First-principles data

crystal	space group	case	method	remark	result	measured
C3H4BN2Cl3	P-1	C vacancy, site 2i at 0.3 0.74 0.8	r²SCAN+rVV10 with HSE06 band edges	-	(0/-) defect level above the top of the valence band 3.51 eV; (0/-) defect level below the bottom of the conduction band 2.18 eV; (-/2-) defect level above the top of the valence band 5.37 eV; (-/2-) defect level below the bottom of the conduction band 0.33 eV	-
ferroelectric orthorhombic HfO₂	-	vacancy–vacancy defect pair (V(O)–V(O))	r²SCAN	-	pair binding energy for (V(O)-V(O))•••• from V(O)•• + V(O)•• (positive = bound) -0.19 eV; pair binding energy for (V(O)-V(O))•• from V(O)• + V(O)• (positive = bound) -0.08 eV; pair binding energy for (V(O)-V(O))• from V(O)× + V(O)• (positive = bound) 0.12 eV; pair binding energy for (V(O)-V(O))× from V(O)× + V(O)× (positive = bound) 0.07 eV; pair binding energy for (V(O)-V(O))′′ from V(O)′ + V(O)′ (positive = bound) 0.29 eV; pair binding energy for (V(O)-V(O))′′′′ from V(O)′′ + V(O)′′ (positive = bound) 0.53 eV	-
tetragonal WSi2	I4/mmm	(101) surface, ending in Si over W	r²SCAN	-	vacuum work function 5.1 eV	WSi2 (I4/mmm): work function = 4.62 eV
CsCdAsSe₃	P2₁/c	erbium incorporated on the cadmium sublattice, at the allowed chemical potentials that minimize its formation energy	r²SCAN+rVV10 with HSE06 band edges	-	formation energy in the +1 charge state with the Fermi level at the valence band maximum -0.21 eV; formation energy in the 0 charge state with the Fermi level at the valence band maximum 1.57 eV; formation energy in the -1 charge state with the Fermi level at the valence band maximum 3.07 eV	-
Ba₃Ti₃O₈	P-1	neutral oxygen-site vacancy, 2i site at (0.17, 0.66, 0.34), O-rich conditions	r²SCAN+U	-	formation energy 6.3 eV	-
Sr2TaN3	C2/c	Sr vacancy, site 8f at 0.24 0.2 0.86, in the growth that favours it most	r²SCAN with HSE06 band edges	further charges may be stable	midgap formation energy 2.29 eV	-
Li3BO3	P21/c	interstitial H	DD-RSH-CAM	-	(+/-) defect level above the top of the valence band 5.99 eV; (+/-) defect level below the bottom of the conduction band 4.02 eV	-
ordered zinc-blende SiGe	-	diffusion of interstitial lanthanum, q = +3	HSE06	In r2SCAN, at the highest saddle, a mostly empty level lies below the host's valence edge, so the defect may not quite hold this charge there; At the highest saddle the closed shell isn't the lowest electronic state	migration energy for three-dimensional diffusion 1.39 eV	-
LaAu₂GaSn (0 0 1)	P4/nmm	terminated by a half layer of Au over Sn	r²SCAN	-	vacuum work function 4.4 eV	-
sinoite (Si₂N₂O)	-	aluminum–vacancy defect pair (Al(Si)–V(N))	HSE06	Al_Si–v_N can rearrange into a lower defect; shallow levels aren't counted	most negative stable charge state -2 e	-
baddeleyite (ZrO₂)	-	niobium–fluorine defect pair (Nb(Zr)–Fᵢ)	PBE0	Nb_Zr–F_i can rearrange into a lower defect; F_i can rearrange into a lower defect	pair binding energy for (Nb(Zr)-Fᵢ)× from Nb(Zr)• + Fᵢ′ (positive = bound) 0.28 eV; pair binding energy for (Nb(Zr)-Fᵢ)′ from Nb(Zr)× + Fᵢ′ (positive = bound) 0.10 eV; pair binding energy for (Nb(Zr)-Fᵢ)′′ from Nb(Zr)′ + Fᵢ′ (positive = bound) 0.00 eV	-
CuAlTeSe (1 1 0)	I2₁2₁2₁	terminated by CuAlTe₂ over CuAlSe₂, from the bulk band edges	r²SCAN	-	electron affinity (EA) 4.0 eV	-
BaGaSbO5	C2/c	(10-2) surface, ending in 2 O over BaGaSbO, from the bulk band edges	HSE06	-	E_vac − E_VBM 6.9 eV	-
Mg₅CdO₆	C2/m	neutral oxygen-site vacancy, O-rich chemical potentials, position 8j, (x, y, z) = (0.24, 0.18, 0.24)	r²SCAN	-	formation energy before relaxation 6.46 eV; Δμ_tot 0.0 μ_B	-
AgHg₂InSe₄	I-42m	-	r²SCAN+rVV10	-	calculated E_gap with SO coupling 0.00 eV	-
BaAgSeF	P4/nmm	native fluorine interstitial	r²SCAN with HSE06 band edges	-	(0/-) defect level above the top of the valence band 1.19 eV; (0/-) defect level below the bottom of the conduction band 1.08 eV	-
12R-Cs₂NaCrF₆ (0001)	-	terminated by a half layer of Na over CsF₃, from the bulk band edges	HSE06	-	electron affinity (EA) -0.9 eV	-
NaCl-type SrO	-	neutral strontium-site vacancy, strontium-rich environment	r²SCAN	-	formation energy 8.2 eV	-
Ni₀.₅Fe₀.₅B	Cmcm	statistically disordered mixed crystal	r²SCAN	-	atomic volume 8 Å³/atom	-
NiPt5	P4/mmm	(001) surface, ending in Pt over Pt, Pt and Ni and, on the other side, ending in Pt over Pt and Ni	r²SCAN	-	average surface energy 2.06 J m⁻²; directionally averaged mean tensile surface stress f 3.6 N/m	-
CuGa₃As₂Se₂	P-4m2	arsenic-site vacancy	r²SCAN with HSE06 band edges	further charges may be stable	(+/-) defect level above the top of the valence band 0.40 eV; (+/-) defect level below the bottom of the conduction band 0.57 eV	-
TbCo₄B₄ (1 0 1)	P4₂/nmc	terminated by a half layer of Tb₂B₂ over Co	r²SCAN	-	outward relaxation of surface Tb atoms relative to the slab center 0.05 angstrom; outward relaxation of surface B atoms relative to the slab center -0.24 angstrom	-
celsian-type BaAl₂Ge₂O₈	-	gallium incorporated on the germanium sublattice, 8f lattice site located at 0.14, 0.07, 0.89	r²SCAN with HSE06 band edges	-	number of unpaired electrons in the +1 charge state 0.00; number of unpaired electrons in the 0 charge state 1; number of unpaired electrons in the -1 charge state 0.00	-
Sc2CF2	P-3m1	interstitial C	r²SCAN+rVV10 with HSE06 band edges	-	zero-phonon line energy E_ZPL for capture of a hole by the defect with charge 0 0.98 eV; relaxation energy for hole capture in charge state 0 0.52 eV; average phonon energy ⟨ħω⟩ for hole trapping at a defect of charge 0 72 meV; lower bound on the Huang–Rhys factor S for hole capture in charge state 0 7.1; classical barrier for nonradiative hole capture in charge state 0 0.10 eV	-